According to rVV10, triclinic C₁₀H₁₆N₂O₈Pd in P1, triclinic (at a pressure of 1 GPa) has a first-shell C bond distance (max.) of 1.501 angstrom and a volumetric change of -4.076 %. At the PBEsol+DMFT level, monoclinic SbMnSe₅ in P2₁/m, monoclinic shows a maximum long-time d-shell magnetic moment in the paramagnetic phase of 3.305 Bohr magnetons and a largest instantaneous d-shell moment m_inst of 3.516 Bohr magnetons.